Computed values

r²SCAN run on orthorhombic Ca-Rh-In compound CaRhIn(101) (space group Pnma, No. 62) finished: surface energy = 0.93 J/m2
PBEsol run on Au3In (space group Pmmn), (021) surface finished: surface energy = 0.74 J/m2
r2SCAN+rVV10 run on Ga2TeS2 (space group I41md) finished: lattice thermal conductivity in its best direction at 300 K by the Boltzmann equation in r2SCAN = 4.69 W/(m K)
phonons alone in r2SCAN, at 300 K run on rhombohedral indium(I) sulfide (In2S) (space group R-3m, No. 166) finished: mean free path of electrons at 300 K in r2SCAN, with any correction for spin-orbit coupling = 3.8 nm, phonon-limited resistivity at 300 K = 72.99 μΩ cm
r2SCAN+U run on KFeMo2O8 (space group P-3m1) finished: calculated band gap = 2.92 eV
r2SCANh run on wurtsalt ZrZnN2 finished: calculated least direct gap = 3.85 eV, calculated band gap with spin-orbit coupling = 3.17 eV, density = 6.27 g/cm³, energy above competing phases = -60 meV/atom
r²SCAN run on hexagonal Ba-Zn-Al compound Ba3ZnAl4(0001) (space group P6_3mc, No. 186) finished: surface energy = 0.50 J/m2
r²SCAN run on monoclinic Mg3Hg2Se5 (magnesium mercury selenide) (space group C2, No. 5) finished: bulk modulus = 49 GPa
r²SCAN run on Sc3Ni3Zn (space group Cmcm) finished: net magnetic moment = 0.00 μB/atom
r²SCAN run on Ni2AlGe3 (space group C2221) finished: net magnetic moment = 0.00 μB/atom
r²SCAN run on hexagonal Zr5Ge3 (zirconium germanide) (space group P6_3/mcm, No. 193) finished: Drude lifetime of the electrons at 300 K in r2SCAN, with any correction for spin-orbit coupling = 14.3 fs, phonon-limited resistivity at 77 K by Ziman's formula in r2SCAN, with any correction for spin-orbit coupling = 6.45 μΩ cm, plasma energy in r2SCAN, with any correction for spin-orbit coupling = 2.79 eV, rise of the phonon-limited resistivity with temperature at 300 K in r2SCAN, with any correction for spin-orbit coupling = 0.365 % per K, ratio of the highest to the lowest resistivity by direction = 2.13, phonon-limited resistivity at 300 K along the best direction = 28.50 μΩ cm
Meep, on r2SCAN with the gap of HSE06 run on rhombohedral Ho6RuO12 (holmium ruthenium oxide) (space group R-3, No. 148) finished: wire-grid extinction ratio at 193 nm = 17.4 dB, wire-grid transmittance at 193 nm = 41 %